DFT results

Within rev-vdW-DF2, the reaction Mo(CH2CHCH2)Cp(CO)2* + H* → MoCp(CO)2* + CH3CHCH2* on Mo(321) precovered with 10.8 H per nm² (1.67 nm² cell) (remark: the barrier may be too low, as DFT didn't follow the whole path) is found to have a d_TS(Mo-C), breaking bond of 3.42 Å, a length of the forming C-H bond in the transition state of 1.50 Å, a magnitude of the TS imaginary frequency with the slab atoms held fixed of 900 cm-1, a net charge on the adsorbate at the saddle point (Bader partitioning) of -2.14 e and a ZPE correction to E_a,fwd of 0.11 eV.